orthorhombic Rb4PbP2Se8 (space group Ibam, #72)
functional: r2SCAN+rVV10
shortest P–Se distance: 2.20 Å
shortest Pb–Se distance: 3.19 Å
shortest Rb–Se distance: 3.31 Å

monoclinic CaCuAg (space group P21/c, #14)
functional: r²SCAN
remark: metallic, and in good metals electrons carry most of the heat
B/G: 3.07
longitudinal wave speed cL: 3.87 km/s
transverse elastic wave velocity vt: 1.84 km/s
Debye sound velocity vD: 2.07 km/s
Debye temperature: 225 K
glass limit of κ_lat: 0.56 W/m·K

tetragonal Tl2VF4 (space group I4/mmm, #139)
functional: r2SCAN+U
electron effective mass m*: 0.53 mₑ

triclinic C12H17NO3 (space group P-1, #2)
functional: HSE
calculated band-gap energy: 4.9 eV

tetragonal RuCuSn4 (space group I4/mcm, #140)
functional: r²SCAN
remark: metallic, and in good metals electrons carry most of the heat
B/G: 2.46
longitudinal wave speed cL: 4.23 km/s
transverse elastic wave velocity vt: 2.17 km/s
Debye sound velocity vD: 2.43 km/s
Debye temperature: 266 K
glass limit of κ_lat: 0.64 W/m·K

hexagonal Ca2YMg6 (space group P6/mmm, #191)
functional: r²SCAN
interband contribution to ε2 at 0.5 eV: 102
interband contribution to ε2 at 0.75 eV: 47
interband contribution to ε2 at 1 eV: 25
interband contribution to ε2 at 1.25 eV: 15
interband contribution to ε2 at 1.5 eV: 9.9
interband contribution to ε2 at 2 eV: 9.2

monoclinic RbLiMoO4 (space group Cc, #9)
functional: r²SCAN
elastic stiffness C11: 42.4 GPa
elastic stiffness C12: 11.4 GPa
elastic stiffness C13: 11.8 GPa
elastic stiffness C22: 38.5 GPa
elastic stiffness C23: 21.6 GPa
elastic stiffness C33: 45.4 GPa

cubic Sr2FeTiO6 (space group Fm-3m, #225)
functional: HSE
calculated band-gap energy: 0.0 eV

monoclinic C6H4HgN4S2 (space group C2/c, #15)
functional: r2SCAN+rVV10
shear modulus: 8.1 GPa
tensile modulus: 20.7 GPa
Poisson's ratio σ: 0.27
volumetric mass density: 2.93 g cm⁻³
bulk modulus (K): 14.8 GPa
Ranganathan–Ostoja-Starzewski anisotropy index: 1.2

tetragonal K4NpS5 (space group I4/m, #87)
functional: r2SCAN+rVV10
formation enthalpy: -1.4 eV per atom

orthorhombic Fe3Pd2Pt (space group Cmmm, #65)
functional: r²SCAN
Vzz at the Pd nucleus: 3.56 ×10²¹ V/m²
Pd quadrupolar asymmetry parameter ηQ: 0.08
magnitude of the Pd quadrupole coupling constant: 56.9 MHz
Pd NQR frequency ν_NQR (highest line): 17.0 MHz

cubic TiTaMnCo (space group F-43m, #216)
functional: r²SCAN
ħω_p: 3.72 eV
rms Fermi velocity ⟨v_F²⟩^(1/2): 3.76 ×10⁵ m/s
figure of merit ρ0λ: 14.0 ×10⁻¹⁶ Ω m²
degree of spin polarization of the current: 42 %